Computed values

Task: estimate the PBEsol result for F diffusion along the Σ5 (001) twist grain boundary in fcc Rh (remark: the same calculation in r2SCAN missed its lab check).
Answer: relative energy of substitutional F, referenced to the most stable F state there 0.00 eV, energy of the F–vacancy complex on Rh sites above the most stable F configuration there 0.85 eV and energy of F in the interstitial position above its ground-state configuration there 0.62 eV

Q: What does RPBE give for F diffusion along the Σ5(210)[001] symmetric tilt GB in bcc W (remark: the same calculation in r2SCAN missed its lab check)?
A: The relative energy of substitutional F, referenced to the most stable F state there is 0.00 eV and the energy of F in the interstitial position above its ground-state configuration there is 0.30 eV.